First-principles data

Calculations on chalcopyrite BeSnAs2 [I-42d] with r2SCAN yield a centre of the most intense infrared absorption band of 483 1/cm, an intensity of the strongest infrared line of 343 km/mol, an IR intensity summed over all modes of 885 km/mol and an ω_LO,max of 526 1/cm.
Calculations on Zn2VO4 [Imma] with r²SCAN+U yield a Zn a-axis RMS displacement at 298 K of 0.082 angstrom, an rms displacement u_rms of Zn along [010] at T = 298 K of 0.077 angstrom, an rms vibrational amplitude of zinc in the c direction at 298 K of 0.083 angstrom, a V a-axis RMS displacement at 298 K of 0.067 angstrom, an rms displacement u_rms of V along [010] at T = 298 K of 0.071 angstrom and an rms vibrational amplitude of vanadium in the c direction at 298 K of 0.070 angstrom.